We ran r2SCAN on FeCo2InC (P4/mmm) and found that its colour parameter L* is 75, its CIELAB a* is -2, its b* (CIELAB color) is 11 and its C* (CIELAB color) is 12.